Computed values

r2SCAN+U run on iron(II) diphosphate (Fe2P2O7) (space group P21/c) finished: highest mode slope = 4.4 cm-1/GPa, highest mode Gruneisen parameter = 0.35, least Gruneisen parameter of modes from 50 cm-1 = -1.3, bulk modulus = 94 GPa
r2SCAN+rVV10 run on rocksalt barium monotelluride finished: highest mode slope = 6.2 cm-1/GPa, highest mode Gruneisen parameter = 2.10, least Gruneisen parameter of modes from 50 cm-1 = 2.1, bulk modulus = 32 GPa; vs experimental value: bulk modulus = 35.8 GPa
DFT (r2SCAN) run on lanthanum polyphosphate (LaP3O9) (space group C2221) finished: highest mode slope = 6.4 cm-1/GPa, highest mode Gruneisen parameter = 0.34, least Gruneisen parameter of modes from 50 cm-1 = -0.2, bulk modulus = 68 GPa
DFT (r2SCAN) run on Ga7S10 (space group R32) finished: highest mode slope = 8.5 cm-1/GPa, highest mode Gruneisen parameter = 0.55, least Gruneisen parameter of modes from 50 cm-1 = 0.09, bulk modulus = 27 GPa
DFT (r2SCAN) run on B2 CoGa finished: highest mode slope = 2.9 cm-1/GPa, highest mode Gruneisen parameter = 2.16, least Gruneisen parameter of modes from 50 cm-1 = 2.16, bulk modulus = 183 GPa
DFT (r2SCAN) run on Nb2AlC MAX phase (space group P63/mmc) finished: highest mode slope = 3.3 cm-1/GPa, highest mode Gruneisen parameter = 0.96, least Gruneisen parameter of modes from 50 cm-1 = 0.96, bulk modulus = 183 GPa; vs experimental value: bulk modulus = 165 GPa (sound velocities)
DFT (r2SCAN) run on TiTaAl (space group P63/mmc) finished: highest mode slope = 3.2 cm-1/GPa, highest mode Gruneisen parameter = 1.38, least Gruneisen parameter of modes from 50 cm-1 = 1.2, bulk modulus = 156 GPa
r2SCAN+rVV10 run on trigonal GST-124 finished: highest mode slope = 2.6 cm-1/GPa, highest mode Gruneisen parameter = 0.49, least Gruneisen parameter of modes from 50 cm-1 = -0.1, bulk modulus = 32 GPa
DFT (r2SCAN) run on ZrTi2O6 (space group Cm) finished: highest mode slope = 4.0 cm-1/GPa, highest mode Gruneisen parameter = 0.87, least Gruneisen parameter of modes from 50 cm-1 = -1.25, bulk modulus = 177 GPa
DFT (r2SCAN) run on Sc2TiO5 (space group Cmc21) finished: highest mode slope = 5.3 cm-1/GPa, highest mode Gruneisen parameter = 1.23, least Gruneisen parameter of modes from 50 cm-1 = -5.0, bulk modulus = 172 GPa
DFT (r2SCAN) run on BaGdO3 (space group Imma) finished: highest mode slope = 6.6 cm-1/GPa, highest mode Gruneisen parameter = 1.19, least Gruneisen parameter of modes from 50 cm-1 = 0.32, bulk modulus = 103 GPa
DFT (r2SCAN) run on magnesium chromate(VI) (MgCrO4) (space group Cmcm) finished: highest mode slope = 2.9 cm-1/GPa, highest mode Gruneisen parameter = 0.19, least Gruneisen parameter of modes from 50 cm-1 = -0.17, bulk modulus = 67 GPa
DFT (r2SCAN) run on YBiO3 (space group Pnma) finished: highest mode slope = 4.8 cm-1/GPa, highest mode Gruneisen parameter = 1.06, least Gruneisen parameter of modes from 50 cm-1 = -0.4, bulk modulus = 122 GPa
DFT (r2SCAN) run on MnAu4 (space group I4/m) finished: highest mode slope = 3.3 cm-1/GPa, highest mode Gruneisen parameter = 2.90, least Gruneisen parameter of modes from 50 cm-1 = 2.9, bulk modulus = 141 GPa
r2SCAN+rVV10 run on 4Hb-tantalum disulphide finished: highest mode slope = 4.0 cm-1/GPa, highest mode Gruneisen parameter = 0.39, least Gruneisen parameter of modes from 50 cm-1 = 0.22, bulk modulus = 38 GPa
r2SCAN+rVV10 run on 1T'-tantalum(IV) telluride (space group C2/m) finished: highest mode slope = 2.4 cm-1/GPa, highest mode Gruneisen parameter = 0.37, least Gruneisen parameter of modes from 50 cm-1 = 0.37, bulk modulus = 36 GPa
DFT (r2SCAN) run on Zr2NiP (space group P21/m) finished: highest mode slope = 3.6 cm-1/GPa, highest mode Gruneisen parameter = 1.68, least Gruneisen parameter of modes from 50 cm-1 = 1.0, bulk modulus = 162 GPa
DFT (r2SCAN) run on DyRu2Ge2 (space group I4/mmm) finished: highest mode slope = 2.8 cm-1/GPa, highest mode Gruneisen parameter = 1.38, least Gruneisen parameter of modes from 50 cm-1 = 0.5, bulk modulus = 148 GPa
DFT (r2SCAN) run on T-lanthanum copper oxide (space group I4/mmm) finished: highest mode slope = 8.5 cm-1/GPa, highest mode Gruneisen parameter = 1.97, least Gruneisen parameter of modes from 50 cm-1 = 0.94, bulk modulus = 161 GPa; vs experimental value: La2CuO4 (orthorhombic, Cmce): bulk modulus = 150 GPa (powder, energy-dispersive synchrotron X-ray diffraction)
DFT (r2SCAN) run on ScNi2Si3 (space group I4/mmm) finished: highest mode slope = 4.6 cm-1/GPa, highest mode Gruneisen parameter = 1.47, least Gruneisen parameter of modes from 50 cm-1 = 0.0, bulk modulus = 148 GPa
r2SCAN+U run on SrLaVO4 (space group I4mm) finished: highest mode slope = 8.9 cm-1/GPa, highest mode Gruneisen parameter = 2.16, least Gruneisen parameter of modes from 50 cm-1 = 0.88, bulk modulus = 153 GPa
DFT (r2SCAN) run on Hf3NbO (space group Pm-3m) finished: highest mode slope = 6.2 cm-1/GPa, highest mode Gruneisen parameter = 2.10, least Gruneisen parameter of modes from 50 cm-1 = 1.27, bulk modulus = 163 GPa
r2SCAN+rVV10 run on ordered CuAlTe1.5S0.5 (space group C2) finished: highest mode slope = 10.0 cm-1/GPa, highest mode Gruneisen parameter = 1.65, least Gruneisen parameter of modes from 50 cm-1 = -1.1, bulk modulus = 65 GPa
DFT (r2SCAN) run on L12 TiCo3 finished: highest mode slope = 2.8 cm-1/GPa, highest mode Gruneisen parameter = 1.84, least Gruneisen parameter of modes from 50 cm-1 = 1.4, bulk modulus = 200 GPa